First-principles data

| Formula | Symmetry | Case | Method | Remark | Result |
|---|---|---|---|---|---|
| orthorhombic barium disilicide | - | - | DFT (r2SCAN) | - | average longitudinal optical (LO) phonon energy 20 meV |
| ferric titanate | Cmcm, orthorhombic | absolute temperature 600 K | r2SCAN+U | - | heat-carrier mean free path (median) 35 nm; median group velocity of heat-carrying phonons 3.8 km/s; median lifetime of heat-carrying phonons 6.2 ps |
| Nb2CTeSe | P3m1, trigonal | - | DFT (r2SCAN) | - | transition temperature Tc calculated with μ* set to 0.10 0.13 K; transition temperature Tc calculated with μ* set to 0.16 0.00 K |
| SrIr2B2 | Fddd | holes | r2SCAN + spin-orbit coupling | The undoped crystal's own electrons and holes change the coefficient by 10 μV/K or more up to 10²¹ per cm³ at 300 K, up to 10²¹ at 600 K and up to 10²¹ at 900 K, and the second set's often at heavier doping and lower temperature too. Those values hang on the overlap, and on giving electrons and holes the same relaxation time. r2SCAN can close a real gap. HSE06 gives these bands no gap | (PF/τ)_max (300 K) 5.3 ×10¹⁰ W/(m K² s); (PF/τ)_max (600 K) 14 ×10¹⁰ W/(m K² s); (PF/τ)_max (900 K) 20 ×10¹⁰ W/(m K² s) |
| Tl2HgSnSe4 | I-42m, tetragonal | holes | r2SCAN + spin-orbit coupling | The undoped crystal's own electrons and holes change the coefficient by 10 μV/K or more up to 10¹⁹ per cm³ at 900 K, and the second set's often at heavier doping and lower temperature too. Those values hang on the gap, and on giving electrons and holes the same relaxation time. r2SCAN usually makes a gap too narrow. HSE06 gives these bands a gap of 0.91 eV | (PF/τ)_max (300 K) 3.4 ×10¹⁰ W/(m K² s); (PF/τ)_max (600 K) 8.5 ×10¹⁰ W/(m K² s); (PF/τ)_max (900 K) 14 ×10¹⁰ W/(m K² s) |
| ordered AgAlTe1.5Se0.5 | C2, monoclinic | holes | r2SCAN + spin-orbit coupling | - | (PF/τ)_max (300 K) 8.5 ×10¹⁰ W/(m K² s); (PF/τ)_max (600 K) 23 ×10¹⁰ W/(m K² s); (PF/τ)_max (900 K) 33 ×10¹⁰ W/(m K² s) |
| MnInAlSe4 | I-4, tetragonal | - | r2SCAN+rVV10 | - | hull distance 0.0 meV per atom; cohesive energy (E_coh) 3.83 eV/atom; D_calc 4.60 g/cm³ |
| MgAl4O7 | C2/c, monoclinic | holes | r2SCAN + spin-orbit coupling | - | Seebeck coefficient S at T = 600 K and doping concentration 1e+18 cm⁻³ 791 uV/K; Seebeck coefficient S at T = 600 K and doping concentration 1e+19 cm⁻³ 593 uV/K; Seebeck coefficient S at T = 600 K and doping concentration 1e+20 cm⁻³ 396 uV/K; Seebeck coefficient S at T = 600 K and doping concentration 1e+21 cm⁻³ 208 uV/K |